Computed values

## Zr5TiMo12O47Se [Cm]
HSE06 results
computed band gap with spin-orbit coupling: 2.52 eV

## LiTl5Ag4S10 [Pc]
HSE06 results
computed band gap with spin-orbit coupling: 0.80 eV

## Cr22VReO72 [Pm]
HSE06 results
computed band gap with spin-orbit coupling: 1.36 eV

## Cs4La3YSe8 [R-3m]
HSE06 results
computed band gap with spin-orbit coupling: 2.69 eV